First-principles data

Compound & Symmetry & Case & Theory & Result \\
\hline
CuMn$_{2}$(PO$_{4}$)$_{2}$ & P$\bar{1}$, No. 2 & - & r²SCAN+U & maximum zone-center phonon frequency without the nonanalytic correction 1088 1/cm; IR intensity ratio I$_{max}$/ΣI 23 %; IR intensity of the strongest mode 1883 km/mol per formula unit; volume-normalized sum of all IR mode intensities 52.79 km/mol per Å³; position of the strongest IR band 958 1/cm \\
AgAlTe$_{2}$ & P$\bar{4}$m2, No. 115 & temperature: 300 & HSE06 hybrid DFT & BTE-calculated κ$_{latt}$ in the direction of easiest heat flow at 300 K (DFT-HSE06) 3.42 W/m-K; κ$_{L}$,avg (300 K, isotopically pure, BTE, HSE06) 3.10 W/m-K; proportion of heat-carrying phonon scattering due to 4-phonon interactions at 300 K (Peierls-Boltzmann equation, HSE06 hybrid functional) 23.4 %; phonon mean free path at 50% cumulative lattice thermal conductivity at 300 K (BTE, HSE06) 32.8 nm; a-axis lattice thermal conductivity at 300 K (BTE, HSE06) 3.42 W/m-K; κ$_{L}$ along b at 300 K (BTE, HSE06) 3.42 W/m-K \\